Computed values

## CaLaON in Pbcm, orthorhombic
r2SCAN results
mean Bader basin volume (Ca): 13.4 Å³
mean Bader basin volume (La): 21.9 Å³
mean Bader basin volume (O): 19.3 Å³
mean Bader basin volume (N): 20.8 Å³

## Rb2Sc2ZrS6 in C2/m
r2SCAN+rVV10 results
mean Bader basin volume (Rb): 27.3 Å³
mean Bader basin volume (Sc): 10.1 Å³
mean Bader basin volume (Zr): 12.4 Å³
mean Bader basin volume (S): 30.9 Å³

## La3CuSe6 in P2_1/m, monoclinic
r2SCAN+rVV10 results
mean Bader basin volume (La): 21.3 Å³
mean Bader basin volume (Cu): 14.1 Å³
mean Bader basin volume (Se): 30.0 Å³

## Cs2In7Bi in P-4m2
r2SCAN results
mean Bader basin volume (Cs): 36.8 Å³
mean Bader basin volume (In): 32.3 Å³
mean Bader basin volume (Bi): 38.6 Å³

## Ti3Pd2Al in Cmmm, orthorhombic
r2SCAN results
mean Bader basin volume (Ti): 11.5 Å³
mean Bader basin volume (Pd): 22.6 Å³
mean Bader basin volume (Al): 14.1 Å³

## beryllium selenide (BeSe) in P-3m1, trigonal
r2SCAN+rVV10 results
mean Bader basin volume (Be): 2.2 Å³
mean Bader basin volume (Se): 34.6 Å³

## CaPd3Al in Cm
r2SCAN results
mean Bader basin volume (Ca): 13.1 Å³
mean Bader basin volume (Pd): 23.0 Å³
mean Bader basin volume (Al): 7.9 Å³

## Sr2RhCuZn6 in Fm-3m, cubic
r2SCAN results
mean Bader basin volume (Sr): 20.6 Å³
mean Bader basin volume (Rh): 23.1 Å³
mean Bader basin volume (Cu): 16.5 Å³
mean Bader basin volume (Zn): 21.8 Å³

## Co5CuAl6 in Cmmm, orthorhombic
r2SCAN results
mean Bader basin volume (Co): 18.2 Å³
mean Bader basin volume (Cu): 16.7 Å³
mean Bader basin volume (Al): 5.5 Å³

## Rb6Au3IBr2 in C2/m, monoclinic
r2SCAN+rVV10 results
mean Bader basin volume (Rb): 29.7 Å³
mean Bader basin volume (Au): 53.1 Å³
mean Bader basin volume (I): 60.2 Å³
mean Bader basin volume (Br): 49.7 Å³

## Mg3Ir4Si in I4/mmm
r2SCAN results
mean Bader basin volume (Mg): 4.6 Å³
mean Bader basin volume (Ir): 22.1 Å³
mean Bader basin volume (Si): 9.7 Å³

## KAg2IrCl6 in R-3, rhombohedral
r2SCAN+rVV10 results
mean Bader basin volume (K): 21.5 Å³
mean Bader basin volume (Ag): 20.2 Å³
mean Bader basin volume (Ir): 14.7 Å³
mean Bader basin volume (Cl): 28.2 Å³